DFT results

formula	symmetry	case	functional	remark	mean electron effective mass [m_e]
Pb2InNbO6	Pmm2	-	PBE	-	0.45
orthorhombic TaBiBa2O6	Pmm2	+3% axial strain along [001] at fixed cross-section	PBE	doubtful: the k-points may have missed a band edge, or a crossing of bands	1.16
tetragonal ordered AlAs0.5Sb0.5	P-4m2	-	PBEsol+D3(BJ)+SOC	-	0.15
rhombohedral GaSc3O6	R3	+3.6% strain applied along the [1-100] axis	LDA	doubtful	1.98
tetragonal SnZrHf2O8	P-42m	-	mBJ	-	1.88
YScO3	P2/m	-	LDA	-	1.16
Rb4SnO4	P-1	-	PBE	-	0.40
tetragonal Ti2SrPbO6	P4/mmm	constrained to the PbCaTi2O6 lattice	r2SCAN	doubtful	0.65
MgCd2SeTe2	P3m1	-	LDA	-	0.08
rhombohedral ordered Mg0.5Zn0.5SiO3	R3	-	revPBE	-	0.36
NaLi2F3	P2/m	+1% biaxial strain in the (010) plane	PBE	-	0.72
rhombohedral ordered K0.5Na0.5NbO3	R3m	+2.4% [0001]/[1-100] shear strain	PBEsol	-	0.67